H interstitial close to the Ge(111)/GeO$_2$ interface, on the a-GeO$_2$ side, 2.2 Å from interface 1, bonds to O: 1 at charge +1, 1 at charge -1
functional: HISS
remark: one site in one model; shallow levels aren't counted
stable charge state throughout the Ge band gap: 1 e